Calculated properties

Within DFT-PBEsol, a sheet of ordered W$_{0.5}$Mo$_{0.5}$Se$_2$ (+2% equibiaxial in-plane strain) is found to have an energy difference ΔE with respect to the unstrained lattice of 10.38 meV atom⁻¹ and an average in-plane stress (tensile positive) of 2.730 N/m.